Crystal; System; Theory; Remark; Bond dissociation energy at 0 K [eV]
vapor-phase elimination of atomic F from AlFCl to give AlCl; -; r2SCAN-D4//ωB97X-D3(BJ); not checked against measurements; 4.91
gas-phase dissociation SbH2(NMe2) → SbH2 + NMe2; -; ωB97M-V//ωB97X-D3(BJ); not checked against measurements; 2.01
gas-phase dissociation GaH2(SMe) → GaH(SMe) + H; -; CCSD(T)//ωB97X-D3(BJ); not checked against measurements; 3.40
vapor-phase elimination of atomic F from CH3F to give CH3; -; ωB97M-V//ωB97X-D3(BJ); not checked against measurements; 4.72
gas-phase dissociation MoPhCl5 → MoCl5 + Ph; -; PBE0-D3(BJ)//ωB97X-D3(BJ); not checked against measurements; 0.74
gas-phase dissociation SbMe2(SMe) → SbMe(SMe) + CH3; -; B2GP-PLYP-D3(BJ)//ωB97X-D3(BJ); not checked against measurements; 2.34
the gas-phase dissociation Ni(MeCp)H → NiH + MeCp; -; B2GP-PLYP-D3(BJ)//ωB97X-D3(BJ); "not checked against measurements; spin-contaminated"; 3.07
gas-phase dissociation NEt → C2H5 + N; parent molecule: ethylnitrene; CCSD(T)//ωB97X-D3(BJ); not checked against measurements; 2.99
gas-phase dissociation Ru(CO)3(CNMe) → Ru(CO)2(CNMe) + CO; CNMe: methyl isocyanide; ωB97M-V//ωB97X-D3(BJ); not checked against measurements; 1.65
gas-phase dissociation Ta(NtBu)Br3 → Ta(NtBu)Br2 + Br; -; ωB97M-V//ωB97X-D3(BJ); not checked against measurements; 4.13
vapor-phase elimination of atomic Cl from AsCl2Br to give AsClBr; -; B2GP-PLYP-D3(BJ)//ωB97X-D3(BJ); not checked against measurements; 3.08
vapor-phase elimination of atomic H from MoH(CO)2 to give Mo(CO)2; -; PBE0-D3(BJ)//ωB97X-D3(BJ); "not checked against measurements; a ground state's spin is unsure"; 2.70
the gas-phase dissociation C2F5CH2OH → CF3CF2CH2O + H; parent molecule: 2,2,3,3,3-pentafluoro-1-propanol; ωB97M-V//ωB97X-D3(BJ); not checked against measurements; 4.47
gas-phase dissociation PtMe3(OH) → PtMe3 + OH; -; CCSD(T)//ωB97X-D3(BJ); not checked against measurements; 3.20
vapor-phase elimination of atomic Cl from ReO2Cl2 to give ReO2Cl; -; r2SCAN-D4//ωB97X-D3(BJ); not checked against measurements; 3.48
vapor-phase elimination of atomic O from Co(O)H to give CoH; -; PBE0-D3(BJ)//ωB97X-D3(BJ); not checked against measurements; 3.87
vapor-phase elimination of atomic Br from GeHBr to give GeH; -; B2GP-PLYP-D3(BJ)//ωB97X-D3(BJ); not checked against measurements; 3.45
the gas-phase dissociation Nb(O)Me → NbO + CH3; -; B2GP-PLYP-D3(BJ)//ωB97X-D3(BJ); not checked against measurements; 2.56
reaction Al(O2CH)3(g) → Al(O2CH)2(g) + O2CH(g); -; CCSD(T)//ωB97X-D3(BJ); not checked against measurements; 6.15
CuCl → Cu + Cl (gas phase); -; ωB97M-V//ωB97X-D3(BJ); not checked against measurements; 3.80
the gas-phase dissociation TaCl5(OH2) → TaCl4(OH2) + Cl; -; PBE0-D3(BJ)//ωB97X-D3(BJ); not checked against measurements; 3.67
the gas-phase dissociation BH2(NEt2) → BH(NEt2) + H; -; B2GP-PLYP-D3(BJ)//ωB97X-D3(BJ); not checked against measurements; 4.45
vapor-phase elimination of atomic O from GeOCl to give GeCl; -; r2SCAN-D4//ωB97X-D3(BJ); not checked against measurements; 4.29
reaction GeCl2(NH3)(g) → GeCl2(g) + NH3(g); -; r2SCAN-D4//ωB97X-D3(BJ); not checked against measurements; 0.89